{"compound": "perovskite BaTiO3 with 1 K for Ba and 1 Ta for Ti in 8 formula units", "system": "one quasi-random cell, stress-free, space group Cm, pseudocubic axes a ≤ b ≤ c, single domain at 0 K and fixed strain", "method": "PBEsol", "remark": "the same calculation in r2SCAN+rVV10 missed its lab check; the cell is polar, so this may be a frozen ferroelectric's response", "mean static permittivity": 55.1, "static permittivity along a": 56.4, "static permittivity along b": 56.4, "static permittivity along c": 52.6}
{"compound": "α-cristobalite SiO2(101) surface with 4.9 single silanol groups per nm²", "system": "F atom (in F4P; bonded to P; F-P 1.55 Å; one of 2 alike) of reacted PF5 (split into F4HOP (with OH from the slab, with no bond to the surface) and F (on Si)), surface coverage 0.61 nm⁻²", "method": "HSE06 ΔSCF on r²SCAN+rVV10 geometries", "remark": "not checked against measurements; other products may be lower", "core-level F 1s binding-energy shift (relative to F bonded to P in gaseous PF5, a mean over 5 such atoms) [eV]": -1.16}
{"compound": "Ge(100)-(2×1) with one OH and one H per dimer, all OH on the same side of the dimer row", "system": "reaction O-H* + ZnEt2 → O-ZnEt* + C2H6 (first ligand exchange), 1.28 nm² surface cell", "method": "transition-state theory on HSE06-D3(BJ)//r²SCAN+rVV10", "remark": "r2SCAN+rVV10 missed its lab check on barriers", "log10 of the rate constant of crossing the barrier in s⁻¹ (from the adsorbed state, 100 °C)": 2.9, "log10 of the rate constant of crossing the barrier in s⁻¹ (from the adsorbed state, 200 °C)": 4.9, "log10 of the rate constant of crossing the barrier in s⁻¹ (from the adsorbed state, 300 °C)": 6.1, "log10 of the rate constant of crossing the barrier in s⁻¹ (from the adsorbed state, 400 °C)": 7.0}
{"compound": "reaction Ru(Me-amd)2(CO)2* → Ru(Me-amd)(CO)2* + Me-amd* on Ru(0001) precovered with 12.6 Si per nm²", "system": "1.59 nm² cell, Me-amd: N,N'-dimethylacetamidinate", "method": "harmonic transition-state theory on rev-vdW-DF2", "remark": "this method missed its lab check on clean surfaces' barriers; the layer has a lower arrangement that the search missed; the surface itself rearranges; the search may have missed a lower arrangement of the layer; the path may rise further; only an estimate, as no saddle converged; may be too fast, as any rise to the separated fragments isn't counted", "log10 of the reaction probability per collision from the gas (300 °C)": -0.1}
{"compound": "reaction Rh(acac)(CO)2* → Rh(CH3C(O)CHC(CH2)O)(CO)2* + H* on Rh(211) precovered with 1.7 acac per nm²", "system": "1.78 nm² cell, acac: acetylacetonate", "method": "r²SCAN+rVV10//rev-vdW-DF2", "remark": "the same calculation in rev-vdW-DF2 missed its lab check on clean surfaces' barriers; any barrier to entering the layer is left out; the slab's lower magnetic state isn't used", "energy of the transition state relative to the gas-phase reactant [eV]": -2.71}
{"compound": "hexagonal GaN", "space_group": "P6_3mc, No. 186", "system": "recoiling Ga atom, wurtzite phase, 42.8 eV PKA bonded to 4 N, 192 atoms, T = 0 K, launched ~3° off [0001] and 3° off the vector to a bonded neighbor, aimed to miss the N atom 1.9 Å ahead by 0.1 Å, one MD run", "method": "r²SCAN molecular dynamics", "potential energy over the perfect crystal's (at 651.46 fs) [eV]": 14.50}
{"compound": "InSb (F-43m) with Ge on 6.25% of the Sb sites (9.0×10²⁰ cm⁻³)", "system": "periodic array of neutral dopants, at the undoped r2SCAN+rVV10 lattice", "method": "r²SCAN", "remark": "not checked against measurements", "change from spin-orbit coupling in the Fermi level's depth in the band (undoped host with as many holes in rigid bands) [eV]": 0.196}
{"compound": "monoclinic HfO2", "system": "complex of substitutional Zr on the Hf site and substitutional Si on the Hf site (Zr_Hf–Si_Hf), charge -1, spin 1/2, about C1 symmetry, nucleus: O with 1 Si at 1.67 Å and 2 Hf at 2.11 to 2.19 Å, 1.67 Å from the atom with the most spin", "method": "PBEsol on HSE06 geometries", "isotropic ¹⁷O hyperfine coupling a [MHz]": -61.4, "axial ¹⁷O hyperfine coupling b (A∥ = a + 2b) [MHz]": -8.06, "quadrupole coupling eQVzz/h of ¹⁷O [MHz]": -3.16, "net spin on the atom (in its Voronoi cell) [electrons]": 0.053}
{"compound": "Os", "space_group": "P63/mmc", "system": "dissolved Zn", "method": "RPBE on r²SCAN geometries", "remark": "the same calculation in r2SCAN missed its lab check on differences between solutes", "equilibrium activation energy of diffusion by vacancies, from its most stable site [eV]": 5.52}
{"compound": "HfSiO4", "space_group": "I41/amd", "system": "La on Hf's site, charge +1, spin 1, about C1 symmetry, nucleus: O with 1 Si at 1.66 Å and 2 Hf at 2.19 to 2.29 Å, 2.25 Å from the atom with the most spin", "method": "r²SCAN on HSE06 geometries", "remark": "the defect's images may have set the spin's place; the sign means little, as η is near 1", "quadrupole coupling eQVzz/h of ¹⁷O [MHz]": 3.86}
{"compound": "O vacancy with 2 neighboring O replaced by 2 N, near the a-ZrO2/a-Al2O3 interface", "system": "z = 0.1 Å into amorphous Al2O3, with z = 0 at interface 1", "method": "HSE06", "remark": "one site in one model; shallow levels aren't counted; involves a charge at which two N have bonded as N2 or its anion; a nearby site is lower; a lower state of another sort isn't counted; the defect moves or rebonds away from this site; includes a wider rearrangement of the stack", "stable charge with the Fermi level at the VBM of amorphous ZrO2 [e]": 6, "stable charge with the Fermi level at the CBM of amorphous ZrO2 [e]": -2}
{"compound": "antiparallel bilayer of H-WTe2 on GaS in AbbA CbC stacking", "system": "stacking order: bottom → top, anions: uppercase, in-plane lattices: strained to match", "method": "optB86b-vdW", "remark": "not checked against measurements", "valence band maximum relative to the vacuum above [eV]": -4.894, "conduction band minimum relative to the vacuum above [eV]": -3.897}
{"compound": "zircon (ZrSiO4)", "system": "substitutional Y on the Zr site (Y_Zr), charge +1, spin 1, about C1 symmetry, nucleus: Y with 8 O at 2.20 to 2.61 Å, part of the defect, 2.61 Å from the atom with the most spin", "method": "HSE06", "remark": "the isotropic part lacks core polarization", "principal ⁸⁹Y hyperfine value (smallest in size) [MHz]": 0.53, "principal ⁸⁹Y hyperfine value (middle in size) [MHz]": 1.20, "principal ⁸⁹Y hyperfine value (largest in size) [MHz]": 2.33}
{"compound": "surface reaction N2O_ads → NO_ads + N_ads on Ir(111) with 2.9 × 10¹⁴ cm⁻² of preadsorbed CH2CHCH2", "system": "surface cell area 1.03 nm²", "method": "rev-vdW-DF2", "remark": "not checked against measurements", "reaction energy (each species adsorbed separately) [eV]": -1.15}
{"compound": "rhombohedral LaAlO3", "space_group": "R-3c", "system": "Pd on La's site", "method": "HSE06", "highest stable charge [e]": 1, "lowest stable charge [e]": -3}
{"compound": "SiO2 on Si0.5Ge0.5(001) strained to Si", "system": "Si dangling bond (backed by two Si and one Ge, a model of the Pb1 centre) with added F near the interface, 1.0 Å into the Si0.5Ge0.5 from interface 1", "method": "HISS", "remark": "one site in one model; the site was built around H, so may be tight; a lower structure may be missing; not checked against measurements", "binding energy (positive if bound) relative to a free F atom (charge 0 before and after) [eV]": 5.46, "binding energy (positive if bound) relative to a free F atom (Fermi level at the VBM of Si0.5Ge0.5) [eV]": 5.46, "binding energy (positive if bound) relative to a free F atom (Fermi level at mid-gap of Si0.5Ge0.5) [eV]": 5.46, "binding energy (positive if bound) relative to a free F atom (Fermi level at the CBM of Si0.5Ge0.5) [eV]": 5.29}
{"compound": "added Ge atom in a-Ta2O5", "system": "charge state +4, EF at midgap, averaged over the lowest-energy site of each cell", "method": "DD-PBE0 on r²SCAN geometries", "remark": "not checked against measurements; a learned potential made the glass", "solution energy (against a free Ge atom) [eV]": -5.73}
{"compound": "aqueous [RuI2(H2O)4]⁺", "system": "octahedral, doublet", "method": "ωB97M-V/SMD//B3LYP-D4 with no outer waters", "intrinsic atomic orbital charge on Ru [e]": 1.11, "mean intrinsic atomic orbital charge per I ligand [e]": -0.54, "mean intrinsic atomic orbital charge per water ligand [e]": 0.24, "intrinsic atomic orbital charge on the most positive H [e]": 0.452, "spin population on Ru": 0.96}
{"compound": "the reaction Al(N(CH3)2)* + H* → Al* + HN(CH3)2* on Al-terminated Ni2Al3(10-11)", "method": "rev-vdW-DF2", "remark": "this method puts whole depositions too far uphill", "reaction energy (each species adsorbed separately) [eV]": 0.13}
{"compound": "α-Al2O3 (0001) (hydroxylated, bridging OH: 15.3 nm⁻²)", "system": "C atom (in C4H10O2Si; bonded to 2 H, O and C; one of 2 alike) of the adsorbed product of the step O-H* + O-Si(OEt)3* → (O)2Si(OEt)2* + EtOH (earlier: Si(OEt)4 binds at O-H and loses OEt as EtOH), surface coverage 0.73 nm⁻²", "method": "r²SCAN ΔSCF on r²SCAN+rVV10 geometries", "remark": "its lab check passed, but had no case like this; the product may have lower forms", "core-level C 1s binding energy (from the vacuum level of the adsorbate-free surface, calibrated to one measured line) [eV]": 291.14}
{"compound": "O_i in a-In-Ga-Zn-O (In:Ga:Zn = 4:2:3)", "system": "at a site where it rests at charge 0 as a peroxide ion, with O bonded to In at 2.14 Å, In at 2.25 Å, In at 2.34 Å, and O bonded to In at 2.15 Å", "method": "r²SCAN", "remark": "a learned potential made the glass; not checked against measurements, and a related check on crystals missed; one site in one model; includes a lasting rearrangement of the glass", "transition level above valence band (0/-2) [eV]": 0.68}
{"compound": "F2 adsorbed on Si(111), with one Cl on each top Si atom", "system": "coverage 0.87 per nm², intact", "method": "rev-vdW-DF2//r²SCAN+rVV10", "remark": "not checked against measurements; at best metastable, as a reacted form is lower in r2SCAN+rVV10", "adsorption energy (negative if bound) [eV]": -0.09}
{"compound": "O interstitial in amorphous In-Ga-O (In:Ga = 3:1)", "system": "at a site where it rests at charge 0 as a peroxide ion, with O bonded to In at 2.16 Å, In at 2.25 Å, In at 2.45 Å, and O bonded to Ga at 2.01 Å, In at 2.10 Å", "method": "HSE06 (relaxed in HSE06)", "remark": "a learned potential made the glass; not checked against measurements, and a related check on crystals missed; the RPA puts such levels lower in energy; one site in one model", "transition level below conduction band (0/-2) [eV]": 0.65}
{"compound": "elementary step Si2H6(ads) → SiH3SiH2(ads) + H(ads) on NiSi(111) terminated by both Ni and Si, at a 1-dimethylamino-2-propoxide precoverage of 1.9 nm⁻²", "system": "1.54 nm² cell, dmap: 1-dimethylamino-2-propoxide", "method": "rev-vdW-DF2", "remark": "not checked against measurements; an adsorbed state may be short-lived; the layer rearranges into a lower form than its reference; the layer has a lower arrangement that the search missed", "reaction energy (each species adsorbed separately) [eV]": -1.06}